* Mg₃CdSnO₆ [R3m]: PET-OMat-S (machine-learned potential) average volume per atom 13.8 A^3/atom
* AuAlTe₂ [I-42d]: DFT-HSE06 average volume per atom 30.0 A^3/atom
* Fe2In3 [P-3m1]: DFT-HSE06 average volume per atom 20.1 A^3/atom
* Ti₃Rh₆In₂Sn [Immm]: MACE-MPA-0 (machine-learned potential) average volume per atom 15.8 A^3/atom
* In2GaBAs4 [I-42m]: PBEsol0 average volume per atom 22.1 A^3/atom
* Ir₇Ni₃ [C2/m], +0.75% biaxial strain in the (001) plane: SevenNet-0 (machine-learned potential) average volume per atom 13.6 A^3/atom
* Rb₅AgO₂S [P4/mmm]: r²SCAN-L average volume per atom 31.5 A^3/atom
* double perovskite Ba₂CdWO₆ [Fm-3m]: vdW-DF3-opt2 average volume per atom 14.7 A^3/atom
* ZrPdAl [Imma]: DFT-PBEsol average volume per atom 16.7 A^3/atom
* Sc₈AsP₃S₄ [R-3m]: r²SCAN+SOC average volume per atom 18.5 A^3/atom
* HfNb₃O₈ [R-3m]: PET-OMAD-S (machine-learned potential) average volume per atom 10.2 A^3/atom
* CoRu₅Sn₆ [C2/m]: CHGNet 0.3.0 (machine-learned potential) average volume per atom 19.5 A^3/atom
* Sc₃ZnS [Cmcm]: DFT-PBEsol average volume per atom 19.4 A^3/atom
* SiH2Br2 [C2/c]: PBEsol+D3(BJ) (remark: doubtful: it relaxed to a cell whose proportions differ from the given one's by over 8%) average volume per atom 19.1 A^3/atom
* Sr2AlNbO6 [Fm-3m], +1.5% biaxial strain in the (111) plane: DFT-r2SCAN average volume per atom 12.1 A^3/atom
* WZrS₄ [Cmm2]: GFN1-xTB (tight binding) (remark: doubtful: it relaxed to a cell whose proportions differ from the given one's by over 8%) average volume per atom 19.2 A^3/atom